r²SCAN + SOC gives MnInAlTe4 in I-4 an orbital magnetic moment of manganese with spins along [−0.98 1 0.74] of 0.024 μ_B and an orbital magnetic moment of manganese with spins along [1 −0.94 0.70] of 0.024 μ_B. r²SCAN + SOC gives MnOF in Imma an orbital magnetic moment of oxygen with spins along [0 1 −0.02] of 0.001 μ_B, an orbital moment per Mn atom (M ∥ a) of -0.003 μ_B and an orbital moment per O atom (M ∥ a) of -0.003 μ_B. r²SCAN + SOC gives Fe2Pd2Au in C2/m an orbital magnetic moment of iron with spins along [1 0 0.44] of 0.051 μ_B, an orbital magnetic moment of palladium with spins along [1 0 0.44] of 0.030 μ_B, an orbital magnetic moment of gold with spins along [1 0 0.44] of 0.031 μ_B, a Fe orbital moment for magnetization along the b axis of 0.046 μ_B and a Pd orbital moment for magnetization along the b axis of 0.029 μ_B. r²SCAN + SOC predicts that Sr2CaIrO6 in I4/m has an orbital magnetic moment of iridium with spins along c of -0.024 μ_B and an orbital moment per Ir atom (M ∥ a) of -0.023 μ_B. r²SCAN + SOC predicts that Mg4MnSe5 in C2/m has an orbital magnetic moment of manganese with spins along [1 0.05 −0.99] of 0.012 μ_B and an orbital magnetic moment of manganese with spins along [0.66 −0.11 1] of 0.012 μ_B. r²SCAN + SOC gives ScCoNi2C in P4/mmm an orbital magnetic moment of scandium with spins along c of -0.008 μ_B and an orbital moment per Co atom (M ∥ a) of 0.025 μ_B. r²SCAN + SOC gives Ta3MnRu4 in Pmmm a Mn orbital moment for magnetization along the b axis of 0.017 μ_B and an orbital magnetic moment of manganese with spins along c of 0.018 μ_B. r²SCAN + SOC predicts that CrFe14Zn in Cmmm has a Cr orbital moment for magnetization along the b axis of -0.019 μ_B. r²SCAN + SOC gives Cr3Mn2Ga2 in R-3m an orbital magnetic moment of manganese with spins along c of 0.007 μ_B and an orbital moment per Mn atom (M ∥ a) of 0.010 μ_B. r²SCAN + SOC gives Zr6MnCu in I4/mmm an orbital magnetic moment of manganese with spins along c of 0.009 μ_B and an orbital moment per Mn atom (M ∥ a) of -0.010 μ_B. r²SCAN + SOC gives Cs3CrH6 in Fm-3m a Cr orbital moment for magnetization along [1 1 −1] of -0.018 μ_B and a Cr orbital moment for magnetization along [1 −1 0] of -0.018 μ_B. r²SCAN + SOC gives CsHgMoCl6 in P312 an orbital magnetic moment of molybdenum with spins along [0.03 0 1] of -0.053 μ_B. r²SCAN + SOC gives Mn3Rh4Ga in I4/mmm an orbital magnetic moment of rhodium with spins along [0 1 −0.14] of 0.001 μ_B and an orbital magnetic moment of rhodium with spins along [0 1 0.87] of 0.005 μ_B. r²SCAN + SOC predicts that Nb2MoFe in P4/mmm has an orbital magnetic moment of molybdenum with spins along c of 0.007 μ_B, an orbital moment per Nb atom (M ∥ a) of -0.016 μ_B and an orbital moment per Mo atom (M ∥ a) of 0.005 μ_B. r²SCAN + SOC predicts that Zn2Mn3O8 in P6_3mc has an orbital magnetic moment of manganese with spins along c of -0.015 μ_B and an orbital moment per Mn atom (M ∥ a) of -0.013 μ_B. r²SCAN + SOC predicts that Sc2CoCu in P4/mmm has an orbital magnetic moment of scandium with spins along c of -0.006 μ_B.